Hf6PtAl2 (space group P-62m), substitutional Cd on the Al site, substitution level 1/6 / DFT (PBEsol) / density of states within about 0.4 eV of the Fermi level: 0.910 states/eV per atom
ScNiZn3 (space group Pm-3m) / DFT-LDA / density of states within about 0.4 eV of the Fermi level: 0.566 states/eV per atom
Mg3Sc2Au2Zn (space group P-4m2) / r²SCAN+SOC / density of states within about 0.4 eV of the Fermi level: 0.451 states/eV per atom
HfCu4Al (space group F-43m), substitutional Ni on the Cu site, substitution level 1/16 / mBEEF / density of states within about 0.4 eV of the Fermi level: 0.381 states/eV per atom
ordered Fe3Sn0.5Si0.5 (space group P4/mmm), substitutional Sb on the Sn site, substitution level 1/4 / DFT-LDA / density of states within about 0.4 eV of the Fermi level: 1.054 states/eV per atom / spin polarisation near the Fermi level: -8.36 % / net spin moment of the cell: 40.76 μB / largest spin moment on one atom: 2.543 μB
Y5Te (space group P4/mmm) / DFT-LDA / density of states within about 0.4 eV of the Fermi level: 1.413 states/eV per atom
Ta3Ti2V2C7 (space group R-3m) / hybrid DFT (HSE06) / density of states within about 0.4 eV of the Fermi level: 0.264 states/eV per atom
Pd17PtTe12 (space group Amm2) / optB86b-vdW / density of states within about 0.4 eV of the Fermi level: 0.555 states/eV per atom
TiRh2Sn (space group I4/mmm), neutral Sn monovacancy, 32-atom simulation cell / r²SCAN+SOC (remark: doubtful: the average over energy may be far from the value at the Fermi level itself, and can even change the other way) / density of states within about 0.4 eV of the Fermi level: 0.412 states/eV per atom
NbSn2Te2S2Se2 (space group Cm) / r²SCAN+D3(BJ) / density of states within about 0.4 eV of the Fermi level: 0.295 states/eV per atom / energy of mixing from NbSn2S4Se2 and NbSn2Te4Se2 in the C2/m structure: 2.539 meV/atom
CaC6 (space group R-3m) / DFT (PBEsol) / density of states within about 0.4 eV of the Fermi level: 0.198 states/eV per atom
Pd3Sn4 (space group P-1) / r²SCAN+rVV10 / density of states within about 0.4 eV of the Fermi level: 0.360 states/eV per atom
TaCo8 (space group I4/mmm), neutral Co monovacancy (next to 10 Co and 2 Ta), 27-atom simulation cell / DFT (PBEsol) / density of states within about 0.4 eV of the Fermi level: 1.190 states/eV per atom / spin polarisation near the Fermi level: -51.60 % / net spin moment of the cell: 28.6 μB / largest spin moment on one atom: 1.490 μB
W2TiMoSe8 (space group Pmm2), substitutional Te on the Se site (next to 1 Ti and 2 W), substitution level 1/16 / DFT (r2SCAN) (remark: doubtful: the average over energy may be far from the value at the Fermi level itself, and can even change the other way) / density of states within about 0.4 eV of the Fermi level: 0.291 states/eV per atom
tricobalt nitride (Co3N) (space group P6322), substitutional F on the N site, substitution level 1/6 / DFT (r2SCAN) / density of states within about 0.4 eV of the Fermi level: 0.820 states/eV per atom / spin polarisation near the Fermi level: -62.17 % / net spin moment of the cell: 26.98 μB / largest spin moment on one atom: 1.994 μB
Ti4SiC2Sb (space group P-6m2) / DFT (r2SCAN) / density of states within about 0.4 eV of the Fermi level: 0.501 states/eV per atom
YRu2Zn2C (space group P4/mmm), neutral H interstitial, 24-atom cell / DFT (PBEsol) / density of states within about 0.4 eV of the Fermi level: 0.440 states/eV per atom
Ca2TiPd3Sb4 (space group P-4m2), neutral Sb-on-Pd antisite defect (4-fold site), 30-atom simulation cell / DFT (r2SCAN) / density of states within about 0.4 eV of the Fermi level: 0.421 states/eV per atom / spin polarisation near the Fermi level: 6.16 % / net spin moment of the cell: 0.319 μB / largest spin moment on one atom: 0.211 μB
Mg5Rh4In (space group P4/mmm), neutral In monovacancy, 40-atom simulation cell / BEEF-vdW / density of states within about 0.4 eV of the Fermi level: 0.555 states/eV per atom
HfTiMo2N2 (space group Pm) / SG4 / density of states within about 0.4 eV of the Fermi level: 0.464 states/eV per atom
tantalum digermanide (TaGe2) (space group P3212), substitutional W on the Ta site, substitution level 1/9 / DFT (r2SCAN) / density of states within about 0.4 eV of the Fermi level: 0.296 states/eV per atom
Zr3AlCN (space group P-3m1), Hf substituting for Zr (next to 3 C), 1 in 18 / DFT (PBEsol) / density of states within about 0.4 eV of the Fermi level: 0.382 states/eV per atom
VSn4S3Se7 (space group P3m1), substitutional In on the Sn site (site 2 of 4), substitution level 1/12 / HSE06+D3(BJ) / density of states within about 0.4 eV of the Fermi level: 0.261 states/eV per atom / spin polarisation near the Fermi level: 11.25 % / largest spin moment on one atom: 1.923 μB
Nb4W2Mo3 (space group P-3m1), substitutional Zr on the Nb site (14-fold site), substitution level 1/16 / BLYP (remark: doubtful: the average over energy may be far from the value at the Fermi level itself, and can even change the other way) / density of states within about 0.4 eV of the Fermi level: 0.604 states/eV per atom
W2PtAl3 (space group R-3m) / revTPSS / density of states within about 0.4 eV of the Fermi level: 0.399 states/eV per atom
Pd4TeSe3I8 (space group Cm) / r²SCAN+D3(BJ) / density of states within about 0.4 eV of the Fermi level: 0.220 states/eV per atom
Mo3VS6Se2 (space group Cm), neutral S monovacancy (site 6 of 6), 24-atom simulation cell / DFT-LDA / density of states within about 0.4 eV of the Fermi level: 0.285 states/eV per atom / net spin moment of the cell: 0.001 μB / largest spin moment on one atom: 0.001 μB
Mg4IrRhGe2 (space group P-6m2) / rev-vdW-DF2 (remark: doubtful) / density of states within about 0.4 eV of the Fermi level: 0.279 states/eV per atom
RuFe2Al3 (space group P4/mmm), neutral Fe-on-Ru antisite defect, 24-atom simulation cell / DFT (PBEsol) (remark: doubtful: it relaxed to a cell whose proportions differ from the given one's by over 8%) / density of states within about 0.4 eV of the Fermi level: 1.034 states/eV per atom / spin polarisation near the Fermi level: -52.53 % / net spin moment of the cell: 7.324 μB / largest spin moment on one atom: 1.303 μB
Ba2Pd5B4 (space group C2/m), C substituting for B (9-fold site), 1 in 12 / hybrid DFT (HSE06) / density of states within about 0.4 eV of the Fermi level: 0.192 states/eV per atom
NbPdSi (space group Pnma) / hybrid DFT (HSE06) / density of states within about 0.4 eV of the Fermi level: 0.421 states/eV per atom
Ti2CuAl3 (space group P3m1) / DFT-LDA / density of states within about 0.4 eV of the Fermi level: 0.722 states/eV per atom